First-principles data

| compound | case | theory | remark | result |
|---|---|---|---|---|
| interstitial fluorine in low-density amorphous InGaZnO₄ (4.75 g/cm³) | charge -1, as a fluoride ion, with F bonded to Ga at 2.06 Å, In at 2.18 Å | r2SCAN | a learned potential made the glass | highest local vibrational mode frequency of the defect (harmonic, frozen host) 340 cm⁻¹; Bader charge on that F atom -0.80 e |
| N-for-O substitution in amorphous In-Ga oxide with 1 In to every 1 Ga | charge -1, as a nitride ion, with N bonded to Ga at 1.87 Å, Ga at 1.88 Å, In at 2.15 Å, In at 2.36 Å | r2SCAN | a learned potential made the glass | highest local vibrational mode frequency of the defect (harmonic, frozen host) 701 cm⁻¹; Bader charge on that N atom -1.62 e |